DFT results

Within HSE, sodium carbodiimide (space group C2/m) is found to have a calculated minimum direct band gap of 4.76 eV.
Ni2RhIr2 (space group C2/m) was studied in r²SCAN (remark: the magnetic order is undecided), where its largest atom-resolved magnetic moment equals 0.23 μB, its saturation magnetization equals 0.00 T, its unsigned degree of spin polarisation at EF equals 0.00 % and its FM stabilisation energy against the most favourable competing order equals 0.0 meV per magnetic atom.
SbAsS3 (space group Cmc2_1) was studied in rev-vdW-DF2, where its mean atomic volume equals 24.0 Å3/atom.
Within r²SCAN, GdScWO6 (space group Pna21) is found to have a ΔEf of -3.25 eV atom⁻¹.
Al2SnTe (space group I-42d) was studied in r²SCAN, where its ΔEf equals -0.16 eV atom⁻¹.
LuCuZnTe3 (space group R3m) was studied in HSE, where its Nv*K* (electrons, HSE06) equals 6, its HSE06 electron effective mass along the lightest direction equals 0.33 mₑ, its effective mass m* of electrons along the axis of largest mass from the HSE06 hybrid functional equals 1.93 mₑ, its min[E_CB2(k) − E_CB1(k)] for k near the CBM (HSE06) equals 1.4 eV, its assured electron complexity factor (HSE06) equals 6 and its assured m*_DOS,e (HSE06) equals 1.49 mₑ.
Within r2SCAN+rVV10, RbErHgCl6 (space group P312) is found to have a mean atomic volume of 31.6 Å3/atom.
LaLuV2O6 (space group P2_1) was studied in r2SCAN+U, where its magnetic moment per atom equals 0.00 μ_B/atom.
Within Meep, on r2SCAN with the gap of HSE06, SrPbTi2O6 (space group Fm-3m) is found to have a WGP extinction ratio at 248 nm of 31.1 dB and a pass-axis transmittance of the wire grid at 248 nm of 34 %.
Within r²SCAN, Mg2Be4CO4 (space group I4/mmm) is found to have a Debye-averaged speed of sound of 6.65 km/s, a maximum speed of sound in any direction of 12.03 km/s, a minimum sound velocity over all directions of 5.23 km/s, a polycrystalline specific acoustic impedance ρv_L of 29.3 MRayl and a Cahill's glass limit of the phonon thermal conductivity at room temperature of 1.83 W m⁻¹ K⁻¹.
Within r²SCAN, Ba2HgSbO6 (space group Fm-3m) is found to have a ΔEf of -1.89 eV atom⁻¹.
In2TiSe5 (space group P-1) was studied in r2SCAN+rVV10, where its bulk modulus equals 48 GPa.